Calculated properties

the reaction CCHCHO* + O* → CCHCO* + OH* on the Ru(0001) surface was studied in RPBE//rev-vdW-DF2, where its energy barrier measured from the isolated adsorbed reactants equals 1.80 eV.
the reaction Mo((CH3)3CN)* + O* → Mo(CH3C(CH2)(CH3)N)* + OH* on Mo(321) was studied in rev-vdW-DF2 (remark: this method missed its lab check), where its energy barrier measured from the isolated adsorbed reactants equals 1.68 eV.